Simulation summary

crystal  symmetry  method  computed optical absorption onset relative to Eg [eV]  energy at which direct absorption first reaches 10 per micrometre [eV]  absorption coefficient at 589 nm from direct transitions [per μm]  maximum theoretical PV efficiency for a 0.5-micrometer-thick absorber (direct absorption only) [%]
orthorhombic Rb2Se (dirubidium selenide)  Pnma, #62  r2SCAN+rVV10 shifted to the HSE06 gap  0.18  3.82  0.00  5.4